We ran DFT (LDA) on CdMg5Te6 [C2] and found that its polycrystalline shear modulus in the Voigt-Reuss-Hill approximation is 26.74 GPa, its E_Hill is 68.39 GPa, its Voigt-Reuss-Hill Poisson ratio ν_VRH is 0.279, its v_L (polycrystal) is 4.026 km s⁻¹ and its transverse acoustic velocity v_T in polycrystalline form is 2.229 km s⁻¹.

When SrCaPt3O8 [R3m] is calculated with SevenNet-0 (machine-learned potential), the polycrystalline shear modulus in the Voigt-Reuss-Hill approximation is 38.89 GPa, the E_Hill is 105.5 GPa, the C11 is 205.5 GPa, the C12 is 121.2 GPa, the C13 is 84.35 GPa and the C33 is 146.7 GPa.

We ran MACE-MPA-0 (machine-learned potential) on SnGe2SiO8 [Imm2] and found that its polycrystalline shear modulus in the Voigt-Reuss-Hill approximation is 121.5 GPa, its E_Hill is 305.9 GPa, its Voigt-Reuss-Hill Poisson ratio ν_VRH is 0.259, its v_L (polycrystal) is 8.009 km s⁻¹, its transverse acoustic velocity v_T in polycrystalline form is 4.569 km s⁻¹ and its Debye temperature from elastic constants is 702.0 K.

We ran SevenNet-l3i5 (machine-learned potential) on NiCo3GeSi3 [R3] and found that its polycrystalline shear modulus in the Voigt-Reuss-Hill approximation is 62.51 GPa, its E_Hill is 170.2 GPa, its C11 is 295.3 GPa, its C12 is 162.8 GPa, its C13 is 156.7 GPa and its C33 is 296.3 GPa.

When L12 SnPt3 [Pm-3m] is calculated with PET-MAD-S 1.6 (machine-learned potential), the polycrystalline shear modulus in the Voigt-Reuss-Hill approximation is 48.66 GPa, the E_Hill is 133.8 GPa, the C11 is 217.9 GPa, the C12 is 157.1 GPa, the C44 is 66.70 GPa and the Voigt-Reuss-Hill Poisson ratio ν_VRH is 0.374.

When ScIn3O6 [R-3] (R-3 ordered phase, 50% dissimilar pairs) is calculated with MACE-MPA-0 (machine-learned potential), the polycrystalline shear modulus in the Voigt-Reuss-Hill approximation is 64.94 GPa, the E_Hill is 171.3 GPa, the maximum zone-centre phonon frequency ω_max of the modelled cell is 609.5 cm-1, the energy relative to the ordered R3 structure is 2.130 meV/atom, the Voigt-Reuss-Hill Poisson ratio ν_VRH is 0.319 and the v_L (polycrystal) is 6.264 km s⁻¹.

We ran PET-OMat-S (machine-learned potential) on Al3PtCoRu [P4mm] and found that its polycrystalline shear modulus in the Voigt-Reuss-Hill approximation is 87.06 GPa, its E_Hill is 225.3 GPa, its C11 is 252.9 GPa, its C12 is 159.3 GPa, its C13 is 123.9 GPa and its C33 is 320.1 GPa.

We ran SevenNet-l3i5 (machine-learned potential) on Al2GaInN4 [P3m1] and found that its polycrystalline shear modulus in the Voigt-Reuss-Hill approximation is 82.16 GPa, its E_Hill is 211.2 GPa, its C11 is 284.1 GPa, its C12 is 117.8 GPa, its C13 is 89.37 GPa and its C33 is 313.6 GPa.

We ran PET-OMat-S (machine-learned potential) on IrCuPt [F-43m] and found that its polycrystalline shear modulus in the Voigt-Reuss-Hill approximation is 26.39 GPa, its E_Hill is 75.70 GPa, its C11 is 239.7 GPa, its C12 is 168.1 GPa, its C44 is 21.48 GPa and its Voigt-Reuss-Hill Poisson ratio ν_VRH is 0.434.

We ran PET-OMat-S (machine-learned potential) on In2PSb [R3m] and found that its polycrystalline shear modulus in the Voigt-Reuss-Hill approximation is 20.67 GPa, its E_Hill is 53.48 GPa, its C11 is 72.72 GPa, its C12 is 28.61 GPa, its C13 is 25.80 GPa and its C33 is 83.14 GPa.

When Mg3SSeTe [P3m1] is calculated with SevenNet-0 (machine-learned potential), the polycrystalline shear modulus in the Voigt-Reuss-Hill approximation is 18.09 GPa, the E_Hill is 47.70 GPa, the C11 is 73.93 GPa, the C12 is 32.41 GPa, the C13 is 26.50 GPa and the C33 is 75.78 GPa.

When BiBaLi [P-62m] is calculated with SevenNet-0 (machine-learned potential), the polycrystalline shear modulus in the Voigt-Reuss-Hill approximation is 4.88 GPa, the E_Hill is 13.74 GPa, the C11 is 24.99 GPa, the C12 is 23.23 GPa, the C13 is 21.91 GPa and the C33 is 51.55 GPa.

We ran MACE-MPA-0 (machine-learned potential) on ScRuBi2O6 [R3] and found that its polycrystalline shear modulus in the Voigt-Reuss-Hill approximation is 40.67 GPa, its E_Hill is 106.9 GPa, its C11 is 178.4 GPa, its C12 is 106.8 GPa, its C13 is 65.36 GPa and its C33 is 99.10 GPa.

We ran r²SCAN+D4 on zinc-blende aluminum nitride and found that its polycrystalline shear modulus in the Voigt-Reuss-Hill approximation is 134.6 GPa, its E_Hill is 334.2 GPa, its C11 is 313.9 GPa, its C12 is 166.4 GPa and its C44 is 201.2 GPa. In experiments on AlN (P63mc), the shear modulus is 127 GPa (typical polycrystalline ceramic, density 3.23 g/cm3). In experiments on AlN (phase not stated), the Young's modulus is 320 GPa (ceramic, density 3.0 g/cm3).

When ZnCdAsI [R3m] is calculated with PET-MAD-S 1.6+D3(BJ) (machine-learned potential), the polycrystalline shear modulus in the Voigt-Reuss-Hill approximation is 11.64 GPa, the E_Hill is 31.16 GPa, the C11 is 68.37 GPa, the C12 is 38.92 GPa, the C13 is 11.56 GPa and the C33 is 45.14 GPa.

When ordered MgS0.2Te0.8 [R3m] is calculated with MACE-MPA-0 (machine-learned potential), the polycrystalline shear modulus in the Voigt-Reuss-Hill approximation is 13.56 GPa, the E_Hill is 36.66 GPa, the C11 is 63.71 GPa, the C12 is 32.96 GPa, the C13 is 26.80 GPa and the C33 is 70.29 GPa.

When MnFe2Co2Ni7 [P-4m2] is calculated with MACE-MPA-0 (machine-learned potential), the polycrystalline shear modulus in the Voigt-Reuss-Hill approximation is 99.99 GPa, the E_Hill is 255.6 GPa, the C11 is 282.4 GPa, the C12 is 142.5 GPa, the C13 is 150.8 GPa and the C33 is 276.2 GPa.

When ZnCdGeO4 [Imma] is calculated with SevenNet-0 (machine-learned potential), the polycrystalline shear modulus in the Voigt-Reuss-Hill approximation is 49.17 GPa and the E_Hill is 131.2 GPa.

When 4H-silicon carbide (P63mc before relaxation) is calculated with EDIP (force field), the polycrystalline shear modulus in the Voigt-Reuss-Hill approximation is 152.2 GPa, the E_Hill is 372.9 GPa, the C11 is 436.6 GPa, the C12 is 128.9 GPa, the C13 is 112.3 GPa and the C33 is 453.1 GPa. Measurements on it find a Young's modulus of 453 GPa (4-layer polytype, ceramic, mixed 4H/6H, powder with 1.69 wt% O, 3.20 g/cm3), a C11 of 507 GPa (4H, 298 K, Brillouin scattering), a C12 of 95 GPa (hexagonal (4H, 6H), single crystal, one value given for both 4H and 6H), a C13 of 52 GPa (4H, 300 K) and a C33 of 553 GPa (4H, 300 K). Measurements on SiC (alpha, P63mc) find a shear modulus of 180 GPa (ceramic, 298 K, sintered, nearly fully dense, B and C sintering aids).

We ran optB88-vdW on ordered CdSe0.8Te0.2 [Imm2] and found that its polycrystalline shear modulus in the Voigt-Reuss-Hill approximation is 12.84 GPa, its E_Hill is 35.04 GPa, its Voigt-Reuss-Hill Poisson ratio ν_VRH is 0.364, its v_L (polycrystal) is 3.362 km s⁻¹ and its transverse acoustic velocity v_T in polycrystalline form is 1.552 km s⁻¹.

When Al5P4As [I-4] is calculated with PET-OMat-S (machine-learned potential), the polycrystalline shear modulus in the Voigt-Reuss-Hill approximation is 45.43 GPa, the E_Hill is 114.5 GPa, the C11 is 131.3 GPa, the C12 is 49.10 GPa, the C13 is 58.74 GPa and the C33 is 121.4 GPa.

When ordered In0.5Ga0.5N [P4/mmm] is calculated with DFT-PBEsol, the polycrystalline shear modulus in the Voigt-Reuss-Hill approximation is 114.5 GPa, the E_Hill is 286.9 GPa, the C11 is 366.9 GPa, the C12 is 69.92 GPa, the C13 is 140.7 GPa and the C33 is 303.6 GPa.

We ran MACE-MPA-0 (machine-learned potential) on AuCu3-type Tl3Y and found that its polycrystalline shear modulus in the Voigt-Reuss-Hill approximation is 21.67 GPa, its E_Hill is 56.55 GPa, its C11 is 67.39 GPa, its C12 is 38.67 GPa, its C44 is 28.56 GPa and its Voigt-Reuss-Hill Poisson ratio ν_VRH is 0.305.

When fluorite zirconia is calculated with DFT-PBEsol, the polycrystalline shear modulus in the Voigt-Reuss-Hill approximation is 110.3 GPa, the E_Hill is 289.1 GPa, the C11 is 548.9 GPa, the C12 is 107.2 GPa and the C44 is 66.51 GPa. When it is measured, the Young's modulus is 210 GPa (cubic), the C11 is 410 GPa (cubic, single crystal), the C12 is 110 GPa (cubic, single crystal, Y2O3-stabilised, 4-20 wt% Y2O3) and the C44 is 60 GPa (cubic, single crystal, Y2O3-stabilised, 4-20 wt% Y2O3). When ZrO2 (monoclinic, P21/c) is measured, the shear modulus is 97 GPa (polycrystal, extrapolated to zero porosity).

When In3PAs2 [Pmm2] is calculated with GFN1-xTB (tight binding), the polycrystalline shear modulus in the Voigt-Reuss-Hill approximation is 16.41 GPa, the E_Hill is 44.96 GPa, the Voigt-Reuss-Hill Poisson ratio ν_VRH is 0.370, the Vickers hardness predicted by an empirical model is 2.478 GPa, the v_L (polycrystal) is 3.879 km s⁻¹ and the transverse acoustic velocity v_T in polycrystalline form is 1.762 km s⁻¹.

We ran DFT-PBE on AlGaInAs3 [P3m1] (remark: doubtful) and found that its polycrystalline shear modulus in the Voigt-Reuss-Hill approximation is 31.94 GPa, its E_Hill is 80.27 GPa, its C11 is 100.4 GPa, its C12 is 36.30 GPa, its C13 is 26.64 GPa and its C33 is 114.9 GPa.

We ran PET-OMAD-S (machine-learned potential) on Ti2TaHfSi4 [Pmmm] and found that its polycrystalline shear modulus in the Voigt-Reuss-Hill approximation is 42.12 GPa, its E_Hill is 115.0 GPa, its Voigt-Reuss-Hill Poisson ratio ν_VRH is 0.365, its v_L (polycrystal) is 5.075 km s⁻¹, its transverse acoustic velocity v_T in polycrystalline form is 2.340 km s⁻¹ and its Debye temperature from elastic constants is 316.1 K.

When ZrHf5N6 [C2/m] is calculated with PET-OMAD-S (machine-learned potential), the polycrystalline shear modulus in the Voigt-Reuss-Hill approximation is 153.0 GPa, the E_Hill is 383.9 GPa, the Voigt-Reuss-Hill Poisson ratio ν_VRH is 0.254, the v_L (polycrystal) is 5.996 km s⁻¹, the transverse acoustic velocity v_T in polycrystalline form is 3.441 km s⁻¹ and the Debye temperature from elastic constants is 505.1 K.

We ran PET-MAD-S 1.6 (machine-learned potential) on ZrTaN2 [P-6m2] and found that its polycrystalline shear modulus in the Voigt-Reuss-Hill approximation is 184.3 GPa, its E_Hill is 438.4 GPa, its C11 is 485.1 GPa, its C12 is 126.5 GPa, its C13 is 94.02 GPa and its C33 is 519.2 GPa.

When TiMg2GeO6 [R3] is calculated with MACE-MPA-0 (machine-learned potential), the polycrystalline shear modulus in the Voigt-Reuss-Hill approximation is 82.34 GPa, the E_Hill is 210.4 GPa, the C11 is 311.5 GPa, the C12 is 128.8 GPa, the C13 is 76.35 GPa and the C33 is 252.3 GPa.

We ran SevenNet-0 (machine-learned potential) on Ag3BSe3 [R-3c] (remark: doubtful: it relaxed to a cell whose proportions differ from the given one's by over 8%) and found that its polycrystalline shear modulus in the Voigt-Reuss-Hill approximation is 9.20 GPa, its E_Hill is 25.53 GPa, its C11 is 48.38 GPa, its C12 is 31.04 GPa, its C13 is 33.90 GPa and its C33 is 44.93 GPa.

We ran revPBE+D3(BJ) on Zn3SSe2 [I-4m2] and found that its polycrystalline shear modulus in the Voigt-Reuss-Hill approximation is 25.87 GPa, its E_Hill is 68.63 GPa, its C11 is 109.2 GPa, its C12 is 35.02 GPa and its C13 is 55.17 GPa.